Simulation summary

orthorhombic (OF2)(PF5) (No. 38) was studied in the Bethe-Salpeter equation for an X-ray absorption spectrum (on r²SCAN's bands), where its cross-section at the first peak of the O K edge by the Bethe-Salpeter equation equals 9.72 Mb.
rhombohedral (OF3)(PF6) (No. 146) was studied in the Bethe-Salpeter equation for an X-ray absorption spectrum (on r²SCAN's bands), where its cross-section at the first peak of the O K edge by the Bethe-Salpeter equation equals 16.31 Mb.
triclinic MgAl3NOF12 (No. 1) was studied in the Bethe-Salpeter equation for an X-ray absorption spectrum (on r²SCAN's bands) (remark: at one of O's 3 sites), where its cross-section at the first peak of the O K edge by the Bethe-Salpeter equation equals 9.09 Mb.
Within the Bethe-Salpeter equation for an X-ray absorption spectrum (on r²SCAN's bands), monoclinic OF (oxygen monofluoride) (No. 5) is found to have a cross-section at the first peak of the O K edge by the Bethe-Salpeter equation of 7.08 Mb.